Simulation summary

| compound | functional | change in DFT band gap on transformation to the rock-salt structure [eV] | change in volume ΔV/V_0 upon conversion to the B1 (rock salt) phase [%] |
|---|---|---|---|
| wurtzite MgTe | the relaxation of a second structure type (r2SCAN+rVV10) | -2.18 | -22.2 |